Calculated properties

We ran r²SCAN on an O atom (bonded to 2 Ga and 1 Zn; 2.44 Å from the defect) at interstitial H (charge +1; as a hydroxyl; nearest metals In at 2.6 Å, Ga at 2.6 Å, In at 3.0 Å, Ga at 3.0 Å and Zn at 3.5 Å) in low-density non-crystalline InGaZnO₄ (mass density 5.53 g/cm³) (remark: not checked against measurements; a learned potential made the glass; includes a lasting rearrangement of the glass; without the cell's charged background, about 0.2 eV higher per unit of positive charge; with the core hole its sign may differ) and found that its initial-state O 1s core-level shift (CLS) from the mean O binding energy in the defect-free film is -0.54 eV and its O 1s BE shift (initial state only, same atom, defective minus pristine) is -0.70 eV.